Calculated properties

Q: What does PBEsol+DMFT at 600 K with a fixed double counting, paramagnetic give for α-NiS (double counting: fixed, kelvin: 600)?
A: The largest long-lived local moment along one axis in paramagnetic DMFT is 0.20 Bohr magnetons and the largest DMFT instantaneous on-site magnetic moment (z component) is 1.11 Bohr magnetons.